{"formula": "BeAl2SiN4", "sg": "I-42m", "xc": "DFT-HSE06", "maximum directional lattice thermal conductivity κ_lat at T = 300 K (BTE with HSE06 force constants) [W/(m·K)]": 126.63}
{"formula": "Ba2NdSbO6", "sg": "R-3", "xc": "DFT-HSE06", "maximum directional lattice thermal conductivity κ_lat at T = 300 K (BTE with HSE06 force constants) [W/(m·K)]": 1.40}
{"formula": "Hf3Ni3Sb4", "sg": "I-43d", "xc": "DFT-HSE06", "maximum directional lattice thermal conductivity κ_lat at T = 300 K (BTE with HSE06 force constants) [W/(m·K)]": 3.30}
{"formula": "Cu2HgSiTe2Se2", "sg": "C2", "case": "temperature: 300", "xc": "DFT-HSE06", "maximum directional lattice thermal conductivity κ_lat at T = 300 K (BTE with HSE06 force constants) [W/(m·K)]": 1.74, "isotropic average of κl at 300 K in the absence of isotopic disorder (HSE06 Boltzmann transport calculation) [W/(m·K)]": 1.59, "relative contribution of four-phonon processes to the scattering of heat-carrying modes at 300 K, from the Boltzmann transport equation with HSE06 [%]": 19.3, "phonon MFP at 50% of cumulative κL at 300 K from the HSE06 Boltzmann transport equation [nm]": 75.2, "300 K lattice thermal conductivity (LTC) along a from the Peierls–Boltzmann equation using HSE06 [W/(m·K)]": 1.46, "lattice thermal conductivity κb at 300 K from HSE06 BTE calculations [W/(m·K)]": 1.74}
{"formula": "La2O2Te", "sg": "I4/mmm", "case": "temperature: 300", "xc": "DFT-HSE06", "maximum directional lattice thermal conductivity κ_lat at T = 300 K (BTE with HSE06 force constants) [W/(m·K)]": 8.98, "isotropic average of κl at 300 K in the absence of isotopic disorder (HSE06 Boltzmann transport calculation) [W/(m·K)]": 7.43, "relative contribution of four-phonon processes to the scattering of heat-carrying modes at 300 K, from the Boltzmann transport equation with HSE06 [%]": 12.4, "phonon MFP at 50% of cumulative κL at 300 K from the HSE06 Boltzmann transport equation [nm]": 22.3, "300 K lattice thermal conductivity (LTC) along a from the Peierls–Boltzmann equation using HSE06 [W/(m·K)]": 8.98, "lattice thermal conductivity κb at 300 K from HSE06 BTE calculations [W/(m·K)]": 8.98}
{"formula": "Ag3Hg2In3Te8", "sg": "P-4", "case": "temperature: 300", "xc": "DFT-HSE06", "maximum directional lattice thermal conductivity κ_lat at T = 300 K (BTE with HSE06 force constants) [W/(m·K)]": 1.37, "isotropic average of κl at 300 K in the absence of isotopic disorder (HSE06 Boltzmann transport calculation) [W/(m·K)]": 1.34, "relative contribution of four-phonon processes to the scattering of heat-carrying modes at 300 K, from the Boltzmann transport equation with HSE06 [%]": 27.8, "phonon MFP at 50% of cumulative κL at 300 K from the HSE06 Boltzmann transport equation [nm]": 139.3, "300 K lattice thermal conductivity (LTC) along a from the Peierls–Boltzmann equation using HSE06 [W/(m·K)]": 1.37, "lattice thermal conductivity κb at 300 K from HSE06 BTE calculations [W/(m·K)]": 1.37}
{"formula": "Mg3HgTe4", "sg": "P-43m", "xc": "DFT-HSE06", "maximum directional lattice thermal conductivity κ_lat at T = 300 K (BTE with HSE06 force constants) [W/(m·K)]": 3.01}
{"formula": "Sr4HfO6", "sg": "R-3c", "xc": "DFT-HSE06", "maximum directional lattice thermal conductivity κ_lat at T = 300 K (BTE with HSE06 force constants) [W/(m·K)]": 3.38}
{"formula": "Ca2HfO4", "sg": "Pbca", "case": "temperature: 300", "xc": "DFT-HSE06", "maximum directional lattice thermal conductivity κ_lat at T = 300 K (BTE with HSE06 force constants) [W/(m·K)]": 5.95, "isotropic average of κl at 300 K in the absence of isotopic disorder (HSE06 Boltzmann transport calculation) [W/(m·K)]": 5.33, "relative contribution of four-phonon processes to the scattering of heat-carrying modes at 300 K, from the Boltzmann transport equation with HSE06 [%]": 6.3, "phonon MFP at 50% of cumulative κL at 300 K from the HSE06 Boltzmann transport equation [nm]": 36.7, "300 K lattice thermal conductivity (LTC) along a from the Peierls–Boltzmann equation using HSE06 [W/(m·K)]": 5.95, "lattice thermal conductivity κb at 300 K from HSE06 BTE calculations [W/(m·K)]": 5.06}
{"formula": "Cu2SnSe2S", "sg": "Cc", "case": "temperature: 300", "xc": "DFT-HSE06", "maximum directional lattice thermal conductivity κ_lat at T = 300 K (BTE with HSE06 force constants) [W/(m·K)]": 2.56, "isotropic average of κl at 300 K in the absence of isotopic disorder (HSE06 Boltzmann transport calculation) [W/(m·K)]": 2.44, "relative contribution of four-phonon processes to the scattering of heat-carrying modes at 300 K, from the Boltzmann transport equation with HSE06 [%]": 13.7, "phonon MFP at 50% of cumulative κL at 300 K from the HSE06 Boltzmann transport equation [nm]": 115.7, "300 K lattice thermal conductivity (LTC) along a from the Peierls–Boltzmann equation using HSE06 [W/(m·K)]": 2.42, "lattice thermal conductivity κb at 300 K from HSE06 BTE calculations [W/(m·K)]": 2.38}
{"formula": "BaHfSi3O9", "sg": "P-6c2", "case": "temperature: 300", "xc": "DFT-HSE06", "maximum directional lattice thermal conductivity κ_lat at T = 300 K (BTE with HSE06 force constants) [W/(m·K)]": 3.52, "isotropic average of κl at 300 K in the absence of isotopic disorder (HSE06 Boltzmann transport calculation) [W/(m·K)]": 2.61, "relative contribution of four-phonon processes to the scattering of heat-carrying modes at 300 K, from the Boltzmann transport equation with HSE06 [%]": 7.4, "phonon MFP at 50% of cumulative κL at 300 K from the HSE06 Boltzmann transport equation [nm]": 26.3, "300 K lattice thermal conductivity (LTC) along a from the Peierls–Boltzmann equation using HSE06 [W/(m·K)]": 2.15, "lattice thermal conductivity κb at 300 K from HSE06 BTE calculations [W/(m·K)]": 2.15}
{"formula": "Cu2CdSiS4", "sg": "Pmn21", "xc": "DFT-HSE06", "maximum directional lattice thermal conductivity κ_lat at T = 300 K (BTE with HSE06 force constants) [W/(m·K)]": 4.50}
{"formula": "orthorhombic zinc tin nitride", "sg": "Pna21", "xc": "DFT-HSE06", "maximum directional lattice thermal conductivity κ_lat at T = 300 K (BTE with HSE06 force constants) [W/(m·K)]": 47.87}
{"formula": "Hg3SeS2", "sg": "Cc", "case": "temperature: 300", "xc": "DFT-HSE06", "remark": "k-mesh untested", "maximum directional lattice thermal conductivity κ_lat at T = 300 K (BTE with HSE06 force constants) [W/(m·K)]": 0.73, "isotropic average of κl at 300 K in the absence of isotopic disorder (HSE06 Boltzmann transport calculation) [W/(m·K)]": 0.71, "300 K lattice thermal conductivity (LTC) along a from the Peierls–Boltzmann equation using HSE06 [W/(m·K)]": 0.71, "lattice thermal conductivity κb at 300 K from HSE06 BTE calculations [W/(m·K)]": 0.70, "HSE06 lattice thermal conductivity κ_lat in the c direction at 300 K from the phonon Boltzmann equation [W/(m·K)]": 0.72}
{"formula": "YIn(PO4)2", "sg": "I-4m2", "xc": "DFT-HSE06", "maximum directional lattice thermal conductivity κ_lat at T = 300 K (BTE with HSE06 force constants) [W/(m·K)]": 7.06}
{"formula": "Cu2MgSiSeS3", "sg": "Cm", "xc": "DFT-HSE06", "maximum directional lattice thermal conductivity κ_lat at T = 300 K (BTE with HSE06 force constants) [W/(m·K)]": 5.21}
{"formula": "pyrochlore lanthanum stannate", "case": "temperature: 300, grain: 20", "xc": "DFT-HSE06", "maximum directional lattice thermal conductivity κ_lat at T = 300 K (BTE with HSE06 force constants) [W/(m·K)]": 6.55, "isotropic average of κl at 300 K in the absence of isotopic disorder (HSE06 Boltzmann transport calculation) [W/(m·K)]": 6.57, "relative contribution of four-phonon processes to the scattering of heat-carrying modes at 300 K, from the Boltzmann transport equation with HSE06 [%]": 6.0, "phonon MFP at 50% of cumulative κL at 300 K from the HSE06 Boltzmann transport equation [nm]": 115.6, "300 K lattice thermal conductivity (LTC) along a from the Peierls–Boltzmann equation using HSE06 [W/(m·K)]": 6.55, "lattice thermal conductivity κb at 300 K from HSE06 BTE calculations [W/(m·K)]": 6.55}
{"formula": "defect chalcopyrite zinc gallium telluride", "xc": "DFT-HSE06", "maximum directional lattice thermal conductivity κ_lat at T = 300 K (BTE with HSE06 force constants) [W/(m·K)]": 6.01}
{"formula": "Ba4Ag2O7", "sg": "P21/c", "case": "temperature: 300", "xc": "DFT-HSE06", "maximum directional lattice thermal conductivity κ_lat at T = 300 K (BTE with HSE06 force constants) [W/(m·K)]": 1.77, "isotropic average of κl at 300 K in the absence of isotopic disorder (HSE06 Boltzmann transport calculation) [W/(m·K)]": 1.49, "relative contribution of four-phonon processes to the scattering of heat-carrying modes at 300 K, from the Boltzmann transport equation with HSE06 [%]": 15.3, "phonon MFP at 50% of cumulative κL at 300 K from the HSE06 Boltzmann transport equation [nm]": 15.9, "300 K lattice thermal conductivity (LTC) along a from the Peierls–Boltzmann equation using HSE06 [W/(m·K)]": 1.71, "lattice thermal conductivity κb at 300 K from HSE06 BTE calculations [W/(m·K)]": 1.35}
{"formula": "Dy2O2(CO3)", "sg": "Cmcm", "xc": "DFT-HSE06", "maximum directional lattice thermal conductivity κ_lat at T = 300 K (BTE with HSE06 force constants) [W/(m·K)]": 3.35}
{"formula": "BiMg2InN4", "sg": "Pmn21", "xc": "DFT-HSE06", "maximum directional lattice thermal conductivity κ_lat at T = 300 K (BTE with HSE06 force constants) [W/(m·K)]": 58.72}
{"formula": "LaAuO3", "sg": "Pbcm", "xc": "DFT-HSE06", "maximum directional lattice thermal conductivity κ_lat at T = 300 K (BTE with HSE06 force constants) [W/(m·K)]": 10.24}
{"formula": "Y2FeSbO7", "sg": "Imma", "case": "temperature: 300", "xc": "DFT-HSE06", "remark": "without scattering by spins", "maximum directional lattice thermal conductivity κ_lat at T = 300 K (BTE with HSE06 force constants) [W/(m·K)]": 2.27, "isotropic average of κl at 300 K in the absence of isotopic disorder (HSE06 Boltzmann transport calculation) [W/(m·K)]": 2.01, "300 K lattice thermal conductivity (LTC) along a from the Peierls–Boltzmann equation using HSE06 [W/(m·K)]": 1.90, "lattice thermal conductivity κb at 300 K from HSE06 BTE calculations [W/(m·K)]": 2.27, "HSE06 lattice thermal conductivity κ_lat in the c direction at 300 K from the phonon Boltzmann equation [W/(m·K)]": 1.85}
{"formula": "Mg2CdZnS4", "sg": "I-42m", "case": "temperature: 300", "xc": "DFT-HSE06", "maximum directional lattice thermal conductivity κ_lat at T = 300 K (BTE with HSE06 force constants) [W/(m·K)]": 11.53, "isotropic average of κl at 300 K in the absence of isotopic disorder (HSE06 Boltzmann transport calculation) [W/(m·K)]": 10.89, "relative contribution of four-phonon processes to the scattering of heat-carrying modes at 300 K, from the Boltzmann transport equation with HSE06 [%]": 9.8, "phonon MFP at 50% of cumulative κL at 300 K from the HSE06 Boltzmann transport equation [nm]": 143.0, "300 K lattice thermal conductivity (LTC) along a from the Peierls–Boltzmann equation using HSE06 [W/(m·K)]": 11.53, "lattice thermal conductivity κb at 300 K from HSE06 BTE calculations [W/(m·K)]": 11.53}